Computed values

Task: estimate the MACE-MPA-0 (machine-learned potential) result for Sn2WZrS8 (C2/m, no. 12).
Answer: G_VRH 23.75 GPa, Hill-averaged Young's modulus 58.97 GPa, Voigt-Reuss-Hill Poisson ratio ν_VRH 0.241, aggregate compressional wave velocity VP 3.905 km s⁻¹, transverse elastic wave velocity in the polycrystal 2.280 km s⁻¹ and Debye temperature from elastic constants 263.6 K

Q: What does GW (G0W0 from PBE) give for NbLaBa2O6 (C2/m, no. 12)?
A: The calculated electronic band gap is 4.43 eV.

Task: estimate the PET-OMAD-S (machine-learned potential) result for AlGa3In2As6 (P1, no. 1) ((001) plane strained biaxially by -1.2%).
Answer: V/N 24.0 Å^3/atom

Task: estimate the PET-OMat-S (machine-learned potential) result for L12 Ni3Ge.
Answer: bulk modulus B 190 GPa